1. aqueous conversion of [Cd(NH2OH)(H2O)5]²⁺ (octahedral, singlet, ligand bound by 1 amine N, protonated at O on N) to [Cd(NH2OH)(H2O)4]²⁺ (trigonal bipyramidal, singlet, ligand bound by 1 amine N, protonated at O on N), balanced by liquid water; ligand, in any protonation state: hydroxylamine: r2SCAN-D4/SMD//B3LYP-D4 with no outer waters (remark: not checked against measurements) standard-state Gibbs free energy change (25 °C) 15.2 kJ mol⁻¹
2. aqueous oxidation of the Si-Si bond of SiH(OH)-Si on an edge of a ten-atom cage cut from silicon and capped with H, as on a (100) face (a cluster model of silicon) by peracetic acid, reactants plus 3 explicit H2O, etchant conc. 1 M, multistep oxidative route: ωB97M-V/C-PCM//B3LYP-D4 (remark: this method missed its lab check; a lower path may exist) Gibbs free energy barrier at 25 °C (largest rise from the reactants or any preceding minimum) 89.1 kJ mol⁻¹, log10 of the Eyring rate constant per bond (s⁻¹) at 25 °C and 1 M etchant -2.8
3. dissociation of IrOBr into IrO and Br in the gas phase: r2SCAN-D4//ωB97X-D3(BJ) (remark: not checked against measurements; a ground state's spin is unsure) bond strength (BDE, 0 K) 3.77 eV
4. clean (100) surface of MgO, surface Mg atom (bonded to 5 O; 2.2 Å below the adsorbate-free surface's top heavy atom) beside the adsorbed product of the step SiMe3(NMe2) → SiMe3* + NMe2*, 0.71 nm⁻² coverage: HSE06 ΔSCF on r2SCAN+rVV10 geometries (remark: its lab check passed, but had no case like this; the product may have lower forms) Mg 2p3/2 core-level shift with respect to the substrate line 0.45 eV
5. indium phosphide [F-43m], under (001)[110] shear, all other stress components relaxed: DFT (r2SCAN) (remark: this method missed its lab check) ideal shear strength τ_max (first peak of true stress vs. strain) 10.0 GPa, τ_ideal/G 0.219
6. O vacancy near the interface of HfO2/SiO2 on the (110) surface of Si, in a-HfO2, 2.9 Å from interface 2, the first SiO2–HfO2 interface, 4-fold Hf-coordinated site: TASK (remark: one site in one model; a metastable level in HSE06; the glass itself may hold the carrier; a nearby site is lower; a lower state of another sort isn't counted; the same calculation in HSE06 missed its lab check) Et − Ev (+1/0), Si 0.97 eV
7. Si3Ge (space group P-4m2) in which Sn replaces 2.08% of the Si atoms (7.5×10²⁰ cm⁻³), ordered alloy, periodic array of neutral dopants, site beside 2 Si and 2 Ge, at the undoped r2SCAN lattice, site symmetry mm2, no spin-orbit coupling: TASK on r2SCAN geometries (remark: not checked against measurements; another form is close in energy, and other methods may prefer it) number of delocalized host-band carriers per dopant atom 0.00
8. amorphous 2:1:1 indium-gallium-zinc oxide, O atom (neighbours Zn at 2.01 Å (which has 4 O), In at 2.17 Å (5 O), In at 2.19 Å (5 O), In at 2.42 Å (5 O); 2.49 Å from the defect) at an O vacancy holding two H (charge 0; as two H on metals; the missing O was bonded to 2 In and 2 Zn; nearest metals Zn at 2.0 Å, In at 2.1 Å, In at 2.2 Å, Zn at 2.5 Å and Zn at 3.4 Å): HSE06 ΔSCF on r2SCAN geometries (remark: not checked against measurements; a learned potential made the glass) XPS chemical shift ΔEb of the O 1s level relative to its mean in the defect-free film -0.23 eV
9. bare W(110) slab, Cl atom (bonded to 3 W of the surface) of the adsorbed product of the step MoOCl4 → MoOCl3* + Cl*, 0.88 nm⁻² coverage: r2SCAN ΔSCF on r2SCAN+rVV10 geometries (remark: its lab check passed, but had no case like this; not fully relaxed in its magnetic state; the product may have lower forms) Cl 2p3/2 XPS peak position on a Fermi-referenced binding-energy scale calibrated with one measured line 199.56 eV
10. NH2NH(a) → NH2(a) + NH(a) on the ruthenium (0001) surface: r2SCAN+rVV10//rev-vdW-DF2 (remark: not checked against measurements) ΔE of reaction with adsorbates at infinite separation -1.72 eV
11. bare Cu(110) following iodine adsorption, 11.2 × 10¹⁴ cm⁻² I added, 0.72 nm² supercell: r2SCAN+rVV10 (remark: a rebuilt layer, which a real surface needn't reach; from a provisional projection) average ICOHP of the intact Cu–Cu back bonds before surface modification, for a lifted surface Cu that binds 3 added I -1.03 eV, average back-bond ICOHP after modification (intact bonds to Cu only, lifted surface Cu coordinated to 3 added I) -0.79 eV
12. RhSi [Pnma], W on Rh's site: DFT (r2SCAN) (remark: not checked against measurements) formation energy relative to the most stable W site in the extreme Rh-rich limit, where a native defect has zero formation energy 2.39 eV, formation energy relative to the most stable W site in the extreme Si-rich limit, where a native defect has zero formation energy 0.00 eV, formation energy relative to the most stable W site, at the midpoint of the chemical potential range 0.00 eV